r²SCAN gives FeCoIrAl [F-43m] a site moments (Fe) of 3.22 μB, a site moments (Co) of 1.63 μB, a site moments (Ir) of 0.44 μB and a site moments (Al) of -0.04 μB.